First-principles data

vdW-DF3-opt2 gives Mg2Ga2S5 (#164) an atomic volume of 20 A^3/atom.